Calculated properties

At the r²SCAN level, Sr₅(AsO₄)₃F in P6₃/m shows a root mean square atomic displacement (Sr, ∥ c, 298 K) of 0.083 Å, an rms displacement of Sr perpendicular to c at 298 K of 0.097 Å, a root mean square atomic displacement (As, ∥ c, 298 K) of 0.078 Å, an rms displacement of As perpendicular to c at 298 K of 0.076 Å, a root mean square atomic displacement (O, ∥ c, 298 K) of 0.116 Å and an rms displacement of O perpendicular to c at 298 K of 0.123 Å. At the r²SCAN+rVV10 level, ordered Hf₀.₅Ti₀.₅S₂ in C2/m shows an RMS atomic displacement (S, a axis, 298 K) of 0.089 Å, a u_rms(S) along b at 298 K of 0.081 Å and a root mean square atomic displacement (S, ∥ c, 298 K) of 0.088 Å. According to r²SCAN, Ca₆Co(CN₂)₂N₃ in P2₁2₁2 has an RMS atomic displacement (C, a axis, 298 K) of 0.087 Å, a u_rms(C) along b at 298 K of 0.087 Å, a root mean square atomic displacement (C, ∥ c, 298 K) of 0.103 Å, an RMS atomic displacement (N, a axis, 298 K) of 0.092 Å, a u_rms(N) along b at 298 K of 0.105 Å and a root mean square atomic displacement (N, ∥ c, 298 K) of 0.107 Å. According to r²SCAN, CuAu-I-type MnPt has a root mean square atomic displacement (Mn, ∥ c, 298 K) of 0.064 Å, an rms displacement of Mn perpendicular to c at 298 K of 0.069 Å, a root mean square atomic displacement (Pt, ∥ c, 298 K) of 0.066 Å and an rms displacement of Pt perpendicular to c at 298 K of 0.060 Å. According to r²SCAN, TiRhAs in Pnma has an RMS atomic displacement (As, a axis, 298 K) of 0.067 Å, a u_rms(As) along b at 298 K of 0.065 Å and a root mean square atomic displacement (As, ∥ c, 298 K) of 0.066 Å. According to r²SCAN+rVV10, CsAg₂I₃ in Pnma has an RMS atomic displacement (I, a axis, 298 K) of 0.213 Å, a u_rms(I) along b at 298 K of 0.186 Å and a root mean square atomic displacement (I, ∥ c, 298 K) of 0.202 Å. At the r²SCAN level, Be2Sn2AsP3 in C2 shows an RMS atomic displacement (As, a axis, 298 K) of 0.083 Å, a u_rms(As) along b at 298 K of 0.080 Å, a root mean square atomic displacement (As, ∥ c, 298 K) of 0.082 Å, an RMS atomic displacement (P, a axis, 298 K) of 0.080 Å, a u_rms(P) along b at 298 K of 0.081 Å and a root mean square atomic displacement (P, ∥ c, 298 K) of 0.081 Å. According to r²SCAN, double perovskite Ca₂MgTeO₆ has an RMS atomic displacement (Ca, a axis, 298 K) of 0.079 Å, a u_rms(Ca) along b at 298 K of 0.079 Å, a root mean square atomic displacement (Ca, ∥ c, 298 K) of 0.081 Å, an RMS atomic displacement (Mg, a axis, 298 K) of 0.071 Å, a u_rms(Mg) along b at 298 K of 0.070 Å and a root mean square atomic displacement (Mg, ∥ c, 298 K) of 0.069 Å. According to r²SCAN, Ca₃BCNCl₂ in Pnma has an RMS atomic displacement (Cl, a axis, 298 K) of 0.107 Å, a u_rms(Cl) along b at 298 K of 0.114 Å and a root mean square atomic displacement (Cl, ∥ c, 298 K) of 0.103 Å. According to r²SCAN, BaAsF₅ in Pbcm has an RMS atomic displacement (F, a axis, 298 K) of 0.166 Å, a u_rms(F) along b at 298 K of 0.170 Å and a root mean square atomic displacement (F, ∥ c, 298 K) of 0.152 Å. At the r²SCAN level, SrScO(BO₃) in Pnma shows an RMS atomic displacement (B, a axis, 298 K) of 0.070 Å, a u_rms(B) along b at 298 K of 0.080 Å, a root mean square atomic displacement (B, ∥ c, 298 K) of 0.071 Å, an RMS atomic displacement (O, a axis, 298 K) of 0.077 Å, a u_rms(O) along b at 298 K of 0.098 Å and a root mean square atomic displacement (O, ∥ c, 298 K) of 0.081 Å. At the r²SCAN+U level, MnFeTi(PO₄)₃ in R3c shows a root mean square atomic displacement (P, ∥ c, 298 K) of 0.073 Å, an rms displacement of P perpendicular to c at 298 K of 0.063 Å, a root mean square atomic displacement (O, ∥ c, 298 K) of 0.097 Å and an rms displacement of O perpendicular to c at 298 K of 0.099 Å. According to r²SCAN, ordered Sc₀.₂₅Al₀.₇₅N in Cm has an RMS atomic displacement (N, a axis, 298 K) of 0.065 Å, a u_rms(N) along b at 298 K of 0.064 Å and a root mean square atomic displacement (N, ∥ c, 298 K) of 0.063 Å. According to r²SCAN+U, SrCo₃(PO₄)₃ in Imma has an RMS atomic displacement (P, a axis, 298 K) of 0.066 Å, a u_rms(P) along b at 298 K of 0.063 Å, a root mean square atomic displacement (P, ∥ c, 298 K) of 0.063 Å, an RMS atomic displacement (O, a axis, 298 K) of 0.086 Å, a u_rms(O) along b at 298 K of 0.081 Å and a root mean square atomic displacement (O, ∥ c, 298 K) of 0.082 Å. At the r²SCAN+U level, Na₂Ni₃(PO₄)₂(OH)₂ in C2/m shows an RMS atomic displacement (H, a axis, 298 K) of 0.107 Å, a u_rms(H) along b at 298 K of 0.162 Å, a root mean square atomic displacement (H, ∥ c, 298 K) of 0.150 Å, an RMS atomic displacement (P, a axis, 298 K) of 0.067 Å, a u_rms(P) along b at 298 K of 0.073 Å and a root mean square atomic displacement (P, ∥ c, 298 K) of 0.068 Å. According to r²SCAN+rVV10, AlOCl in Pmmn has an RMS atomic displacement (Cl, a axis, 298 K) of 0.078 Å, a u_rms(Cl) along b at 298 K of 0.120 Å and a root mean square atomic displacement (Cl, ∥ c, 298 K) of 0.094 Å.